HfO₆PbSrZr (space group I-4) by PBE (remark: doubtful) → conduction-band effective mass 0.47 m0
B₂CaN₆Zn₅ (space group I4/mmm) by PBEsol (remark: doubtful: it includes the strain energy of another functional's geometry) → E_form -0.41 eV/atom
B1 CTa, (001) facet, d_slab = 4.5 Å by PBE → DOS near EF (about ±0.2 eV) 0.367 states/eV per atom
FeI₄Ni, Te_{I} (next to 3 Ni) in a sheet, dopant: Te, 6.25% by PBEsol → net spin magnetisation per cell 21 μB, maximum site-projected spin moment 3.243 μB
alpha-cristobalite-like CO₂, (100) facet, d_slab = 6.1 Å by LDA (remark: doubtful: it includes the strain energy of another functional's geometry) → surface energy γ 0.43 J m-2
CGe₃Si₂ (space group Imm2) by LDA → cell length a 3.647 Å, cell parameter along the b axis 10.91 Å, c-axis length 5.159 Å, crystal density 4.628 g/cm3, mean nearest-neighbor separation 2.069 Å, shortest interatomic distance d_min 1.874 Å
chalcopyrite BeP₂Sn, (110) facet, d_slab = 7.6 Å by PBEsol → electron affinity (EA) 4.65 eV
N₂TiZr (space group R-3m), V_{Ti}×, 28-atom supercell, elemental reference states by PET-MAD-S 1.6 (machine-learned potential) → formation enthalpy 3.06 eV